At the r2SCAN level, the (2 0 -3) surface plane of V32N3 [P2/m, No. 10] shows a surface formation energy of 2.69 J/m².

According to r2SCAN, the (2 2 1) surface plane of ZrIr2Zn [Cmcm, No. 63] has a surface formation energy of 2.04 J/m².

At the r2SCAN level, the (3 3 1) surface plane of MgPt2Al [Fm-3m, No. 225] shows a surface formation energy of 1.29 J/m².

At the r²SCAN+rVV10 level, the (1 1 2) surface plane of C3S2 [Cmce, No. 64] shows a surface formation energy of 0.12 J/m².

According to r2SCAN, the (1 0 0) surface plane of Y4CoIr3Al4 [Pm, No. 6] has a surface formation energy of 1.53 J/m².

At the r2SCAN level, the (3 3 1) surface plane of Ac [Fm-3m, No. 225] shows a surface formation energy of 0.68 J/m².

At the r2SCAN level, the (110) surface of Hf2TiSi2 [P4/mbm] shows a surface formation energy of 2.45 J/m².

At the r2SCAN level, the (10-11) surface of YBe2 [P6/mmm] shows a surface formation energy of 1.01 J/m².